Computed values

compound  symmetry  method  remark  E_mix (ref. KBr and CsBr, both Pm-3m) [meV/atom]
ordered Cs0.75K0.25Br  Im-3m, No. 229  DFT (PBE)  doubtful: the cell and its end members may not have kept one structure  16.73